With PBEsol, we obtain for HfFeGa5 in P4/mmm (-3.6% axial strain in the [100] direction) an average volume per atom of 15.2 Å3/atom.
With PBEsol, we obtain for MgZnGe2O6 in R3 a G_H of 81.28 GPa, a Hill-averaged Young's modulus of 211.8 GPa, a maximum phonon frequency at Γ (simulation cell) of 680.9 cm⁻¹, a mixing energy relative to MgGeO3 and ZnGeO3 in the R-3 structure of -4.132 meV atom⁻¹, a Poisson's ratio (Voigt–Reuss–Hill average) of 0.303 and an isotropic aggregate V_P of 7.184 km/s.
With MACE-MPA-0+D3(BJ) (machine-learned potential), we obtain for InGa5Sb6 in P3m1 an elastic stiffness c44 of 21.00 GPa, a Poisson's ratio (Voigt–Reuss–Hill average) of 0.299, a theoretical Vickers hardness (H_v, empirical model) of 3.693 GPa, an isotropic aggregate V_P of 3.911 km/s, a v_t (polycrystal) of 2.094 km/s and a Debye temperature (elastic) of 225.0 K.
Calculations on Ca2NiP in Amm2 with HSE06 yield a density of states within about 0.2 eV of the Fermi energy of 0.502 states/eV per atom and an average v_F of 3.449 10⁵ m/s.
Calculations on Hf2NbV5S12 in P1 (+1.2% biaxial strain in the (001) plane) with DD-r²SCANH+SOC yield a calculated min. direct gap of 1.191 eV.
With PBEsol, we obtain for Cs2ThI4Br2 in C2/m (remark: doubtful) an effective mass of electrons of 1.37 m_e.
With r2SCAN, we obtain for Mn10PbSi in C2/m an average of the 12 shortest interatomic distances from the Mn site of 2.794 Å.
Calculations on Sb3Ga2N4As in R3m (on the lattice of In3Ga2N4As) with HSE06 (remark: doubtful) yield a density of states within about 0.2 eV of the Fermi energy of 0.162 states/eV per atom.
Calculations on AuIn5S4Se4 in P-42m with PBEsol (remark: without LO-TO splitting) yield a highest optical phonon frequency at Γ of 306 cm⁻¹.
With BEEF-vdW, we obtain for CsCuClBr in Cmcm an effective mass of electrons of 0.36 m_e.
With HSE06, we obtain for TaAl in Cmcm (remark: without LO-TO splitting) a highest optical phonon frequency at Γ of 394 cm⁻¹.
Calculations on ScZrRuIr in F-43m with HSE06 yield an average volume per atom of 16.9 Å3/atom.